Simulation summary

crystal  space group  system  method  remark  result
a-InGaZnO (In:Ga:Zn = 10:1:1)  -  O atom (bonded to 4 In; 2.77 Å from the defect) at interstitial H (charge -1; as H on metal; nearest metals In at 1.8 Å, In at 2.1 Å, In at 2.8 Å, In at 2.8 Å and In at 2.8 Å)  LAK on r2SCAN geometries  such values missed their lab check; a learned potential made the glass; usually not the lowest form at this charge  quadrupole coupling C_Q of ¹⁷O -1.36 MHz
Ni in place of one Co atom in the top plane of the Co/Si-terminated CoSi2(110) surface  -  -  RPBE on rescaled rev-vdW-DF2 geometries  the same calculation in rev-vdW-DF2 missed its lab check on pure metals  substitution energy (Ni taken from ferromagnetic solid Ni, Co returned to ferromagnetic solid Co) -0.16 eV; segregation energy (from the like site 3.8 Å deep, negative if this site is favored) -0.20 eV
pristine Ru(0001)  -  bis(ethylcyclopentadienyl)ruthenium adsorbed on a full inhibitor layer of benzaldehyde (bound by benzaldehyde → C7H5O* + ½ H2; 2.5 per nm²), less one molecule per cell,, supercell area of 1.57 nm²  rev-vdW-DF2//r2SCAN+rVV10  not checked against measurements  molecular adsorption energy (negative if bound) -1.04 eV
isolated Pd⁰–Hf⁰ atom pair  -  for the lowest-energy unrestricted determinant found  scalar-relativistic PBE0  unlike r2SCAN's  net number of unpaired spins (0.6 Å apart) 2
monoclinic hafnium oxide  #14  Mo interstitial, charge -3, spin 1/2, about C1 symmetry, nucleus: Mo with 4 O at 2.10 to 2.23 Å and 6 Hf at 2.55 to 2.75 Å, part of the defect and with the most spin  r2SCAN on HSE06 geometries  not checked against measurements; this charge is never the stable one  quadrupole coupling eQVzz/h of ⁹⁵Mo -7.89 MHz
Ru atom inserted into amorphous W50Si20N30  -  largest interstitial voids as initial sites, relaxed, arithmetic mean over sites  DFT-r2SCAN  not checked against measurements; a learned potential made the glass  solution energy (against bulk Ru) 0.23 eV
clean (001) surface of germanium with 2×1 periodicity  -  reaction PH3(g) → PH2* + H* (dissociative adsorption) at the two atoms of one dimer (bare Ge and bare Ge), surface supercell of 2.56 nm²  transition-state theory on HSE06-D3(BJ)//r2SCAN+rVV10  r2SCAN+rVV10 missed its lab check on barriers  log10 of the rate of crossing the barrier in s⁻¹ (from the gas at 1 Torr, per free site, 300 °C) 3.4; log10 of the rate of crossing the barrier in s⁻¹ (from the gas at 1 Torr, per free site, 400 °C) 3.2; log10 of the rate of crossing the barrier in s⁻¹ (from the gas at 1 Torr, per free site, 500 °C) 3.1; log10 of the rate constant of crossing the barrier in s⁻¹ (from the adsorbed state, 300 °C) 4.5; log10 of the rate constant of crossing the barrier in s⁻¹ (from the adsorbed state, 400 °C) 5.6; log10 of the rate constant of crossing the barrier in s⁻¹ (from the adsorbed state, 500 °C) 6.5
silicon-containing [1-10] symmetric tilt boundary Σ11(332) in bcc molybdenum  -  substitutional at Mo site, 4.3 solute atoms/nm²  r2SCAN + Landauer transport  this method missed its lab check on pure metals' clean boundaries; the solute changed the boundary's structure; may not be converged  specific resistance added to the clean boundary's 0.097 fΩ m²; specific resistance 1.01 fΩ m²; mean electron reflection probability 54.9 %; Landauer conductance per area 0.5431 ×10¹⁵ S/m²
Si-doped Σ5 (001) twist grain boundary in fcc Ir  -  Γ = 1/0.74 atoms/nm²  DFT-PBEsol  the same calculation in r2SCAN missed its lab check  segregation energy from a substitutional site in bulk Ir (negative if bound) (most stable site) -0.77 eV
N occupying the oxygen site in amorphous 2:3:1 In-Ga-Zn oxide  -  at an O position whose bonds measured 1.85 and 2.02 Å to Ga and 2.09 Å to In before the defect was introduced  DFT-r2SCAN  a learned potential made the glass; not checked against measurements, and a related check on crystals missed; the RPA puts such levels lower in energy; one site in one model; includes a lasting rearrangement of the glass  transition level below conduction band (+1/-1) 0.40 eV
aqueous cleavage of the Si-O bond of SiF-O at a corner of the cage Si4O6, whose other corners bear H (a cluster model of SiO2) by HF  -  3 additional explicit waters, etchant concentration 1 mol/L, associative mechanism, alternative to the lowest-energy path located  r2SCAN-D4/SMD//B3LYP-D4  this method missed its lab check; rough, as a constrained structure stands in for a saddle  Gibbs energy barrier at 25 °C (largest rise from the reactants or any minimum reached first) 40.1 kJ/mol
outward hopping of F at the Si termination of TaSi2(10-12)  -  fluorine at 1.0 atoms per nm², moving from its lowest energy minimum at depths of 2.15 to 4.3 Å to its lowest at depths up to 2.15 Å  r2SCAN+rVV10 + harmonic transition-state theory on rescaled rev-vdW-DF2 geometries and vibrations  not checked against measurements; a host atom moved far off its site; the saddle leads to a state with a displaced host atom  log10 of the rate constant in s⁻¹ (200 °C) 4.5; log10 of the rate constant in s⁻¹ (300 °C) 5.9; log10 of the rate constant in s⁻¹ (400 °C) 6.9
a-InGaZnO4 model prepared by cooling at 3 K/ps  -  Zn atom (bonded to 4 O; 3.87 Å from the defect) at an O vacancy (charge +2; the missing O was bonded to 1 In, 1 Ga and 2 Zn; nearest metals Zn at 2.1 Å, In at 2.2 Å, Zn at 2.3 Å, Ga at 2.6 Å and Ga at 3.6 Å)  HSE06 on r2SCAN geometries  such values missed their lab check; a learned potential made the glass; includes a lasting rearrangement of the glass  quadrupole coupling C_Q of ⁶⁷Zn -21.0 MHz
gaseous IrO(OH)2  -  name: dihydroxooxoiridium  CCSD(T)//ωB97X-D3(BJ)  not checked against measurements  vertical ionization energy 9.30 eV; adiabatic ionization energy 9.17 eV; vertical electron affinity 1.41 eV
amorphous-phase Ga2O3  -  Ga atom (bonded to 5 O at 1.87 to 2.01 Å) (the higher in coupling of 2 such), pristine, quenched model 2  LAK on r2SCAN geometries  such values missed their lab check; a learned potential made the glass  quadrupole coupling C_Q of ⁷¹Ga 22.9 MHz
wz-GaN:Mg,Si with 16.7% Mg and 16.7% Si as percentages of all cation sites  -  (0001)-oriented film at +2% biaxial strain, single Ga32Mg8Si8N48 special quasirandom structure  r2SCAN+rVV10  not checked against measurements  lattice constant a 3.228 Å; lattice constant c 5.068 Å
the aqueous cleavage of the Ge-Sn bond of Ge(OH)3-SnH3 (a cluster model of GeSn) by HF  -  3 further explicit waters, etchant at 1 mol/L, associative path  ωB97M-V/C-PCM//B3LYP-D4  this method missed its lab check; the vibrations don't confirm a saddle  Gibbs energy of the second transition state relative to the separated reactants (Ge-Sn breaks, 25 °C) 126.5 kJ/mol
La_Hf–V_O pair at the 180° (110) DW in polar o-phase Hf0.5Zr0.5O2 (Pca2_1)  -  with the tetragonal pattern reversed and the polar layers in register, cations ordered in planes that alternate along c, charge +1, defect at (0, 0, 0) and (0.25, -0.25, 0.25) of the non-polar parent's cell, 3-fold O site, one defect per 74 Å² of wall, wall moving with oxygen crossing the cation plane  r2SCAN on r2SCAN+rVV10 geometries  not checked against measurements; depends on the cell's width  barrier for the same area of wall without the defect 0.262 eV
amorphous In-Ga oxide (In:Ga = 1:1)  -  Ga atom (with a share of the trapped electrons; neighbours O at 1.82, 1.86 and 1.90 Å; nearest metal In at 2.60 Å; 4.5 Å from the defect) at interstitial H (charge -1; as a hydroxyl; nearest metals Ga at 2.5 Å, In at 2.6 Å, In at 2.8 Å, In at 2.9 Å and In at 3.0 Å)  HSE06 ΔSCF on r2SCAN geometries  not checked against measurements; a learned potential made the glass; metals trap two of the electrons, and in HSE06 such forms are almost never as stable as charge +1; includes a lasting rearrangement of the glass; without the cell's charged background, about 0.2 eV higher per unit of positive charge  core-level Ga 2p binding-energy shift (relative to its element's mean in the defect-free film) -0.84 eV
reaction CH3OH* → CH3O* + H* on Ru/Si-terminated CsCl-type RuSi(110)  -  -  r2SCAN+rVV10//rev-vdW-DF2  not checked against measurements  reaction energy (each species adsorbed separately) -0.12 eV
gas-phase negative ion formation via e⁻ + GeF2Br → GeFBr + F⁻  -  -  CCSD(T)//ωB97X-D3(BJ)  not checked against measurements  thermochemical threshold energy at 0 K -0.22 eV
bond cleavage in CH3NH2* to yield CH3* and NH2* on the Si-terminated TiSi(210) slab (bulk cell with b < c < a)  -  -  harmonic transition-state theory on r2SCAN+rVV10//rev-vdW-DF2  the same calculation in rev-vdW-DF2 missed its lab check on barriers  log10 of the forward rate constant in s⁻¹ (200 °C) -10.1; log10 of the forward rate constant in s⁻¹ (300 °C) -6.1; log10 of the forward rate constant in s⁻¹ (400 °C) -3.4; log10 of the backward rate constant in s⁻¹ (300 °C, per site at unit coverages) -6.1; log10 of the reaction probability per collision from the gas (300 °C) -10.4
t-ZrO2 (P42/nmc)  -  film constrained in plane to the (101) net of the polar phase, biaxially strained by 0%, in its own energetically favored orientation  DFT-PBEsol  not checked against measurements  mean optical permittivity 5.58
the gas-phase reaction RhCp(CO)2 → RhCp(CO) + CO  -  -  CCSD(T)//PBE0-D3(BJ)  not checked against measurements; a ground state's spin is unsure  reaction enthalpy at 298 K 226.8 kJ/mol